Simulation summary

formula	method	breaking C-H bond distance at the TS [angstrom]	magnitude of the imaginary frequency at the transition state in the rigid-slab approximation [cm^-1]	total net Bader charge of the adsorbed species in the TS geometry [e]	ZPE(TS) − ZPE(reactant state) [eV]
cyclo[C(CC)CCC(CH)CHCH]* → cyclo[C(C)CCC(CC)CHCH]* + H* on Ru(10-15)	rev-vdW-DF2	1.52	895	-1.87	-0.15